DFT results

DFT (PBEsol) run on BaInVF6 (space group P3m1), spins up-up-down finished: largest single-site spin moment (m_max) = 1.473 Bohr magnetons, E − E(FM start) = 0.204 meV per V atom
PBEsol+U run on cubic perovskite potassium manganese chloride, -3% biaxial strain in the (111) plane finished: largest single-site spin moment (m_max) = 4.530 Bohr magnetons, E(ε) − E(0) = 8.303 meV atom⁻¹, mean biaxial stress (tension positive) = -1.821 GPa; vs experimental value: unstrained KMnCl3 (β, Pnma): ordered moment 3.78 μB (for Mn, spiral magnetic structure)
DFT (PBEsol) run on V2AgO6 (space group No. 2), at 8 GPa finished: largest single-site spin moment (m_max) = 0.000 Bohr magnetons
WC run on BaSrCrNbO6 (space group No. 216), spins ferromagnetic finished: largest single-site spin moment (m_max) = 2.879 Bohr magnetons
DFT-LDA run on PuIn2 (space group No. 227) finished: largest single-site spin moment (m_max) = 5.337 Bohr magnetons, ν (Hill average) = 0.335, longitudinal sound speed in the polycrystalline material = 3.109 km/s, S-wave velocity of the polycrystalline material = 1.548 km/s, θ_D from elastic constants = 180.4 K
OFR2 run on Ba2NbMoO6 (space group Fm-3m), at 10 GPa (remark: not the ground state; doubtful) finished: largest single-site spin moment (m_max) = 0.320 Bohr magnetons
HSE06 hybrid DFT run on SrSn2NiF8 (space group No. 10) finished: largest single-site spin moment (m_max) = 1.790 Bohr magnetons
DFT-LDA run on Fe3GaCd2 (space group No. 123), on the lattice of Fe3GaAl2 finished: largest single-site spin moment (m_max) = 1.732 Bohr magnetons, orbital magnetic moment of the most magnetic element = 0.048 Bohr magnetons